Simulation summary

| crystal | space group | system | functional | remark | computed bandgap of the fault-free crystal [eV] |
|---|---|---|---|---|---|
| cubic aluminum arsenide (AlAs) | F-43m, no. 216 | shifted (110) antiphase boundary, with a lateral rigid-body shift off the ideal structure, periodically repeated every 30 Å | HSE06 on r2SCAN geometries | not checked against measurements | 2.088 |
| cubic gallium arsenide (GaAs) | F-43m, no. 216 | shifted (110) antiphase boundary, with a lateral rigid-body shift off the ideal structure, periodically repeated every 30 Å | HSE06 on r2SCAN geometries | not checked against measurements | 1.353 |